Computed values

When W3La2O12 [C2/c, No. 15] is calculated with r2SCAN, the total magnetic moment per atom is 0.00 Bohr magnetons per atom.
When ZnNa2Si2O6 [C2/c, No. 15] is calculated with r2SCAN, the bulk modulus B is 77 GPa.
When Sn4Ti3ZrO12 [I4mm, No. 107] is calculated with HSE06, the volume is 13.8 Å³/atom.
When CuBiTe2 [Pnma, No. 62] is calculated with HSE06, the theoretical electronic band gap is 0.76 eV.
We ran HSE06 on Pt2Tm5Te2 [Cmcm, No. 63] and found that its calculated density is 10.76 g/cm³ and its energy above the lowest-energy combination of other phases is 54 meV per atom.
We ran r²SCANh on Ca3Ga3TaSi2O14 [P321] and found that its clamped-ion dielectric permittivity ε(∞) is 3.16, its lowest Γ-point optical vibrational wavenumber is 47 cm-1 and its highest phonon frequency at Γ with the non-analytical term correction is 1052 cm-1.
When InMgLiO3 [Imm2, No. 44] is calculated with r²SCAN+rVV10, the formation enthalpy is -2.33 eV atom⁻¹.
When Y3SiN [P4/mbm, No. 127] is calculated with PBEsol, the largest atomic magnetic moment is 0.05 μB, the magnetic polarization J is 0.05 T and the abs(P(EF)) is 7 %.
When AlGa7P8 [F-43m, No. 216] (pair: Al Ga) is calculated with a learned potential, in random cells that it relaxed and DFT didn't, the MLFF-predicted energy of ordering for MLFF-relaxed structures not relaxed in DFT is 0.0 meV per atom.
We ran the Bethe-Salpeter equation for an X-ray absorption spectrum (on r²SCAN's bands) on BeZnO2 [Pna21, No. 33] (remark: at one of O's 2 sites) and found that its BSE absorption cross-section at the first O K-edge peak is 1.19 Mb.
We ran vdW-DF-cx on Ge2Te3 [R-3m, No. 166] and found that its calculated density is 6.60 g/cm³, its energy above the lowest-energy combination of other phases is 37 meV per atom and its N(EF) is 0.55 per eV per atom.
When CdLa2Si2 [P4/mbm, No. 127] is calculated with r²SCAN+rVV10, the total magnetic moment per atom is 0.00 Bohr magnetons per atom.